{"compound": "Ti₃SrBa₂O₉", "space_group": "Cm", "system": "+0.5% biaxial strain in the (001) plane", "method": "PBE", "total energy per atom referenced to zero strain [meV per atom]": 0.379, "mean in-plane stress (negative in compression) [GPa]": 1.260}
{"compound": "AlIn₃Cu₄O₈", "space_group": "P2/m", "system": "-1% uniaxial strain along [001]", "method": "PBEsol", "total energy per atom referenced to zero strain [meV per atom]": 0.950, "uniaxial stress (+ tensile, − compressive) [GPa]": -2.321}
{"compound": "TiZrN₂", "space_group": "P6̄m2", "system": "+0.75% biaxial strain in the (0001) plane", "method": "PET-MAD-S 1.6 (machine-learned potential)", "total energy per atom referenced to zero strain [meV per atom]": 2.231, "mean in-plane stress (negative in compression) [GPa]": 4.268}
{"compound": "In₃P₂Sb", "space_group": "P3m1", "system": "+2% biaxial strain in the (0001) plane, other dimensions held", "method": "PBEsol", "total energy per atom referenced to zero strain [meV per atom]": 7.938, "mean in-plane stress (negative in compression) [GPa]": 2.468}
{"compound": "SnZn₂GeO₆", "space_group": "R3", "system": "+3% uniaxial strain along [0001], other dimensions held", "method": "MACE-MPA-0+D3(BJ) (machine-learned potential)", "total energy per atom referenced to zero strain [meV per atom]": 8.027, "uniaxial stress (+ tensile, − compressive) [GPa]": 7.985}
{"compound": "B2 ZnAu", "space_group": "Pm3̄m", "system": "+4.5% shear strain between [001] and [110]", "method": "MACE-MPA-0 (machine-learned potential)", "total energy per atom referenced to zero strain [meV per atom]": 4.250, "shear stress [GPa]": 1.885}
{"compound": "Cd2SeTe", "space_group": "R3m", "system": "+1.5% biaxial strain in the (0001) plane", "method": "r2SCAN+D4", "total energy per atom referenced to zero strain [meV per atom]": 3.361, "mean in-plane stress (negative in compression) [GPa]": 1.145}
{"compound": "hafnium titanate", "space_group": "I4̄m2", "system": "+1.5% biaxial strain in the (001) plane", "method": "PBE", "total energy per atom referenced to zero strain [meV per atom]": 4.707, "mean in-plane stress (negative in compression) [GPa]": 4.036}
{"compound": "gray antimony (Sb)", "system": "-2.25% uniaxial strain along [1-100]", "method": "LDA", "total energy per atom referenced to zero strain [meV per atom]": 3.175, "uniaxial stress (+ tensile, − compressive) [GPa]": -1.451}
{"compound": "SnSi₃O₈", "space_group": "C2/m", "system": "-2% biaxial strain in the (010) plane", "method": "rigid-ion Morse (force field)", "total energy per atom referenced to zero strain [meV per atom]": 11.33, "mean in-plane stress (negative in compression) [GPa]": -10.24}
{"compound": "NiAs-type SnPt", "space_group": "P6₃/mmc", "system": "-2% uniaxial strain along [11-20]", "method": "MACE-MPA-0 (machine-learned potential)", "total energy per atom referenced to zero strain [meV per atom]": 1.926, "uniaxial stress (+ tensile, − compressive) [GPa]": -1.426}
{"compound": "GeSi₅N₈", "space_group": "Pm", "system": "+1% biaxial strain in the (001) plane", "method": "GFN1-xTB (tight binding)", "total energy per atom referenced to zero strain [meV per atom]": 2.311, "mean in-plane stress (negative in compression) [GPa]": 3.161}